## (114) Mo4 Ta3 Ti2 surface (I4/mmm)
DFT (LDA) results
surface energy: 2.95 J/m^2

## (20-1) Bi8 K2 Se13 surface (C2/m)
DFT-r2SCAN results
surface energy: 0.27 J/m^2